At the WC level, a neutral nickel antisite on the gallium site in CaNi2Ga (space group P63/mmc, hexagonal) (32-atom cell) shows a density of states within about 0.4 eV of the Fermi level of 0.690 states/eV per atom.